Computed values

[r²SCAN] rhombohedral Cr2V3Se6 in R-3: net magnetic moment = 0.82 μB/atom
[r2SCAN+U+rVV10] orthorhombic MgMn2Cl6 in Pnnm: net magnetic moment = 0.00 μB/atom
[GGA-PBE] tetragonal RbLi2BaH5 in P4/mmm: net magnetic moment = 0.00 μB/atom
[r2SCAN+rVV10] rambergite (MnS): net magnetic moment = 0.00 μB/atom
[r2SCAN+rVV10] hexagonal NaBaAs in P63mc: net magnetic moment = 0.00 μB/atom
[r²SCAN] Lu4Zr3O12 in R3: net magnetic moment = 0.00 μB/atom
[GGA-PBE] Sr2Cu3O2(BO3)2 in C2/m: net magnetic moment = 0.07 μB/atom
[r²SCAN] cubic Na2HgGa in F-43m: net magnetic moment = 0.00 μB/atom
[r²SCAN] Pa2O5 in R-3m: net magnetic moment = 0.00 μB/atom
[r2SCAN+rVV10] orthorhombic KMn3AsSe2 in Immm: net magnetic moment = 0.00 μB/atom
[r²SCAN] tetragonal CaLaW4Si4C2 in P4/mmm: net magnetic moment = 0.00 μB/atom
[r2SCAN+U] rhombohedral MnFe2TcO6 in R3: net magnetic moment = 0.20 μB/atom
[r²SCAN] trigonal Ba3SrTa2O9 in P321: net magnetic moment = 0.00 μB/atom
[r2SCAN+U] orthorhombic Li2CrO3 in Cmc21: net magnetic moment = 0.33 μB/atom
[r2SCAN+U] monoclinic NaCo2O4 in C2/m: net magnetic moment = 0.00 μB/atom
[r2SCAN+U] triclinic Rb3NiO2(CO3) in P-1: net magnetic moment = 0.00 μB/atom
[r2SCAN+U] triclinic Y2Cr3O12 in P1: net magnetic moment = 0.00 μB/atom
[r2SCAN+U] triclinic CrTh(PO4)2 in P-1: net magnetic moment = 0.00 μB/atom
[r2SCAN+rVV10] orthorhombic TaMoTe4 in Pmn21: net magnetic moment = 0.00 μB/atom
[r2SCAN+rVV10] orthorhombic Na4Ba3Pd3 in Cmmm: net magnetic moment = 0.00 μB/atom
[r²SCAN] orthorhombic SrPdGe in Pnma: net magnetic moment = 0.00 μB/atom
[r2SCAN+rVV10] orthorhombic KBOS in Cmc21: net magnetic moment = 0.00 μB/atom
[r2SCAN+rVV10] trigonal Mo3Se4Cl4 in P3m1: net magnetic moment = 0.00 μB/atom
[r2SCAN+rVV10] vacancy-ordered double perovskite Cs2HfCl6: net magnetic moment = 0.00 μB/atom